r²SCAN+rVV10 gives cubic HfW2 (111) on top of rhombohedral Sb2TeSe2 (0001) a shortest film–substrate distance of 2.71 angstrom.
r²SCAN+rVV10 predicts that Pm-3n Nb3Sn(100) on F-43m BeS(100) has a shortest film–substrate distance of 2.40 angstrom and an interfacial dipole of -0.41 eV.
r2SCAN meta-GGA gives the VSi2/Si (111) metal-semiconductor junction, with interfacial Bi an interfacial energy γ of 2.04 J m-2.
r²SCAN+rVV10 gives Fm-3m Mg2Ge(111) on Cm InGa3N4(010) [wurtzite (11-20)] a W_sep of 1.67 J m-2, a shortest film–substrate distance of 2.02 angstrom and an interfacial dipole of -1.12 eV.
r²SCAN+rVV10 gives In(101) on TiN(001) (rock salt structure) a W_sep of 1.04 J m-2, a W_adh (upper limit 2 × metal surface energy) of 1.03 J m-2, an equilibrium contact angle of 0 degrees and an interlayer distance at the interface of 2.95 angstrom.
r²SCAN+rVV10 with HSE06 band edges predicts that the Pt (111)/Sr-terminated SrHfO3 (010) interface has an n-type barrier height of 3.34 eV.
HSE06+SOC predicts that the In0.75Ga0.25As0.8125Sb0.1875/InAs heterojunction grown on InAs(001) has a CBO (InAs − In0.75Ga0.25As0.8125Sb0.1875) of -0.074 eV, a VBO (In0.75Ga0.25As0.8125Sb0.1875 − InAs) of 0.210 eV, a computed bandgap of In0.75Ga0.25As0.8125Sb0.1875 of 0.164 eV and a computed bandgap of InAs of 0.300 eV.
r²SCAN+rVV10 gives CuZn(110) on Hf-ended HfB2(0001) (aluminium diboride structure) a W_sep of 3.92 J m-2, a W_adh (upper limit 2 × metal surface energy) of 3.23 J m-2, an equilibrium contact angle of 0 degrees and an interlayer distance at the interface of 2.38 angstrom.
r²SCAN+rVV10 with HSE06 band edges predicts that the rhombohedral Sr2NI (10-14)/hexagonal WSe2 (0001) interface has a VBO (Sr2NI − WSe2) of 0.56 eV and a CBO (Sr2NI − WSe2) of 1.94 eV.
r²SCAN+rVV10 gives the Hf (0001)/LaScO3 (100) interface an interlayer distance at the interface of 1.45 angstrom.
HSE06+SOC predicts that the AlSb/AlPSb (Sb content 81.25%) heterojunction grown on GaSb(001) has a CBO (AlP0.1875Sb0.8125 − AlSb) of -0.251 eV, a VBO (AlSb − AlP0.1875Sb0.8125) of 0.102 eV, a computed bandgap of AlSb of 1.456 eV and a computed bandgap of AlP0.1875Sb0.8125 of 1.307 eV.
r²SCAN with hybrid band edges gives the Ge7Sn/HfMgO3 interface (remark: a learned potential made the glass; this method failed its lab check) an electron barrier height of 3.295 eV and a hole barrier height of 2.852 eV.
r2SCAN meta-GGA gives a Ru3Zr gate on SiO2 (remark: a learned potential made the glass) a Φm,eff of 4.100 eV and a vacuum WF of the gate electrode with the dielectric removed of 3.786 eV.
r²SCAN+rVV10 with HSE06 band edges gives P-4m2 HgCdTe2(100) [zincblende (110)] on P63mc BeO(11-20) a VBO (HgCdTe2 − BeO) of 3.37 eV and a CBO (HgCdTe2 − BeO) of -5.80 eV.
r²SCAN+rVV10 predicts that P-6m2 LiPd(0001) on P-3m1 PtS2(0001) has a shortest film–substrate distance of 2.18 angstrom and an interfacial dipole of -1.49 eV.
r²SCAN+rVV10 gives hexagonal Zn (0001) on top of face-centered cubic Au (111) a W_sep of 1.87 J m-2, a shortest film–substrate distance of 2.66 angstrom and a work function difference (Zn minus Au) of -1.05 eV.
r2SCAN meta-GGA gives crystalline WYN2 on amorphous Al2O3 with 7 O/nm² between them (remark: a learned potential made the glass) a vacuum WF of the gate electrode with the dielectric removed of 3.672 eV.
r²SCAN+rVV10 predicts that monoclinic ZrTe3 (001) on top of tetragonal Ba2CaWO6 (110) (remark: this method failed a lab check: work of separation) has a W_sep of 0.43 J m-2.
r²SCAN+rVV10 with HSE06 band edges predicts that cubic TiC (100)/h-YInO3 (10-10) (remark: this method failed a lab check: a barrier's change between two metals on one substrate) has an n-type barrier height of 0.98 eV and a p-type barrier height of 2.59 eV.
r²SCAN+rVV10 with HSE06 band edges gives hexagonal close-packed Lu (10-11)/tetragonal CuAlSe2 (101) (remark: this method failed a lab check: a barrier's change between two metals on one substrate) an n-type barrier height of 0.57 eV and a p-type barrier height of 1.74 eV.
r²SCAN with HSE06 band edges predicts that the LaIr2/AlN (000-1) metal-semiconductor junction (remark: this method failed its lab check) has an n-type barrier height of 2.58 eV and a p-type barrier height of 3.03 eV.
r²SCAN+rVV10 gives R-3 ScCl3(0001) on P-3m1 BaMg2Sb2(0001) a W_sep of 0.22 J m-2, a shortest film–substrate distance of 2.82 angstrom and an interfacial dipole of 0.16 eV.
r²SCAN+rVV10 predicts that cubic RbI (100) on top of rhombohedral Ga2O3 (01-12) has a W_sep of 0.57 J m-2, a shortest film–substrate distance of 2.84 angstrom and an interfacial dipole of -1.21 eV.
r²SCAN+rVV10 gives Pm-3m HoTl(100) on Pa-3 FeS2(100) (remark: this method failed a lab check: work of separation) a W_sep of 3.04 J m-2.
r²SCAN+rVV10 gives the Bi (0001)/V2C (111) interface a W_sep of 1.81 J m-2, an equilibrium contact angle of 0 degrees and an interlayer distance at the interface of 1.35 angstrom.
r2SCAN meta-GGA predicts that crystalline Nb3ZrN4 on amorphous ZrO2 (remark: a learned potential made the glass; this method failed its lab check) has a Φm,eff of 3.596 eV.
r²SCAN+rVV10 with HSE06 band edges gives P42/mnm SnO2(100) on Ia-3 Sc2O3(100) a VBO (SnO2 − Sc2O3) of -0.82 eV and a CBO (SnO2 − Sc2O3) of -3.66 eV.
r²SCAN with HSE06 band edges gives NiSi on Ga2AsP(001) (remark: this method failed a lab check: a barrier's change between two contacts on one III–V crystal; this method failed a lab check: a barrier's change between two nitrides or other such compounds on Si or Ge) an n-type barrier height of 1.02 eV and a p-type barrier height of 0.79 eV.
r²SCAN+rVV10 gives hexagonal SrTa4O11 (10-12) on top of hexagonal MoS2 (0001) a W_sep of 0.43 J m-2, a shortest film–substrate distance of 2.72 angstrom and an interfacial dipole of 0.45 eV.
r²SCAN+rVV10 gives stannite-type Cu2CdGeTe4 (001) on top of rhombohedral LaCuO2 (01-12) a W_sep of 0.67 J m-2, a shortest film–substrate distance of 1.97 angstrom and an interfacial dipole of 1.13 eV.
r²SCAN with HSE06 band edges gives LaRh2 on AlSb(110) (remark: this method failed its lab check) an n-type barrier height of 0.89 eV and a p-type barrier height of 0.68 eV.
r²SCAN+rVV10 gives hexagonal Hf (0001) on top of antifluorite Rh2P (100) a W_sep of 5.94 J m-2, a shortest film–substrate distance of 2.55 angstrom and a work function difference (Hf minus Rh2P) of -0.17 eV.